SevenNet-0 (machine-learned potential) run on Nb8Cd (I4/mmm) finished: elastic constant C44 = 9.56 GPa, Poisson's ratio (Hill average) = 0.470, longitudinal speed of sound in a polycrystal = 4.374 km/s, transverse speed of sound in a polycrystal = 1.040 km/s, elastic Debye temperature = 133.0 K
HSE06 hybrid DFT run on VOCl2 (C2/m) finished: calculated band gap = 1.7 eV
GGA-PBEsol run on Sr3Cu2Zn2Sb4 (P-3m1) (remark: without LO-TO splitting) finished: top optical phonon = 188 cm⁻¹
revPBE0 run on Ge3H12AlN (R3m) finished: calculated smallest direct gap = 6.217 eV